Formula, Space group, System, Theory, Remark, Calculated min. direct gap [eV], lab value
LuTaO₄, Cmmm, -, GW (G₀W₀@PBE), doubtful: the result may have an error that comes from the set-up or the analysis, 2.998, -
TiSnSi2O8, P3, on the lattice of GeSnSi2O8, RPBE, -, 3.772, -
HfTiO4, Pc, on the lattice of HfZrO4, r²SCAN, -, 3.277, -
cubic BaSnO₃, -, -, GW (G₀W₀@PBE), -, 2.603, "smallest direct gap 3.5 eV (single crystal, onset of direct absorption, approximate, ellipsometry)"